Simulation summary

With RPBE//rev-vdW-DF2, we obtain for the reaction CO* → C* + O* on Si-terminated C54-TiSi2(111) precovered with 13.2 Si per nm² (1.36 nm² surface supercell) (remark: not checked against measurements; the surface itself rearranges; the search may have missed a lower arrangement of the layer) a ΔE_rxn (species adsorbed separately) of -1.30 eV. Calculations on the reaction AlCl4* → AlCl3* + Cl* on Al-terminated θ-CuAl2(001) with r2SCAN+rVV10//rev-vdW-DF2 (remark: this method puts whole depositions too far uphill) yield a ΔE_rxn (species adsorbed separately) of 0.10 eV. Calculations on CH3N(CH2)CH2_ads → CH3N(CH)CH2_ads + H_ads on aluminum-terminated RuAl(100) with RPBE//rev-vdW-DF2 (remark: not checked against measurements) yield a ΔE_rxn (species adsorbed separately) of 0.77 eV. Calculations on acac(ads) + NH3(ads) → Hacac(ads) + NH2(ads) on Rh(211) (Hacac: acetylacetone (enol), acac: acetylacetonate) with RPBE//rev-vdW-DF2 (remark: not checked against measurements) yield a ΔE_rxn (species adsorbed separately) of -0.02 eV.